DFT results

Q: What does GGA-PBE give for a sheet of NbSSe (remark: doubtful)?
A: The workfunction is 5.99 eV.

Q: What does PET-MAD-S 1.6 (machine-learned potential) give for TiWC [No. 156]?
A: The average volume per atom is 12.4 Å3/atom.